Computed values

Mg<sub>3</sub>Hg<sub>4</sub>Se<sub>7</sub> [R3m], R3m ordered phase, 29% dissimilar pairs by r2SCAN+D3(BJ) => calculated minimum vertical band gap 0.232 eV
IrSF [P3m1] by r2SCAN+D3(BJ) => calculated minimum vertical band gap 2.233 eV
scheelite-type BaMoO4 [I41/a], +3% biaxial strain in the (001) plane, other dimensions held by B3PW91 => calculated minimum vertical band gap 5.984 eV; vs lab value: unstrained BaMoO4 (scheelite, I41/a): optical gap = 4.5 eV (powder, ball-milled 5 h at 500 rpm, crystallite size 24 nm, UV-Vis absorption)
Sc<sub>2</sub>CdGeO<sub>5</sub> [P3m1] by r2SCAN+rVV10 => calculated minimum vertical band gap 2.394 eV
HfZr3Si2C6 [P3m1] by r2SCAN => calculated minimum vertical band gap 1.107 eV
SrCaSe4 [P4/nbm] by revTPSS => calculated minimum vertical band gap 1.468 eV
SrHfN2O8 [P-3] by r2SCAN => calculated minimum vertical band gap 4.497 eV
wurtzite CdSe [P6<sub>3</sub>mc], +2.4% [1-100] uniaxial strain by DD-r2SCANH => calculated minimum vertical band gap 1.855 eV; vs lab value: unstrained CdSe (hexagonal, P63mc): band gap = 1.7 eV